Calculated properties

| Compound | Case | Functional | Remark | Result |
|---|---|---|---|---|
| Si dangling bond back-bonded to three Si atoms near the Si₂N₂O/Si(001) interface | d_int = 1.0 Å (in Si, from interface #2) | HSE06 | one site in one model; this method missed its lab check | isotropic 29Si hyperfine parameter at the most spin-polarized atom in charge state 0 -271.8 MHz |
| surface reaction Al(CH₃CH(CH₂)CH₃)2(ads) + TaI₅(ads) → Al(CH₃CH(CH₂)CH₃)2I(ads) + TaI₄(ads) on Al-terminated Al₃Ta(110) | - | RPBE//rev-vdW-DF2 | this method puts whole depositions too far uphill | surface reaction energy ΔE, each adsorbate in its own cell -1.39 eV |